Calculated properties

When AlHf2 in I4/mcm, #140 (r2SCAN-optimized geometry) is calculated with r2SCAN, the (ρ₀λ)_a, constant mean free path is 18.2 ×10⁻¹⁶ Ω m², the ρ₀λ product along c (constant mean free path approximation) is 8.85 ×10⁻¹⁶ Ω m² and the resistivity scaling figure of merit ρλ (constant-λ approximation, from orientation-averaged σ) is 13.5 ×10⁻¹⁶ Ω m².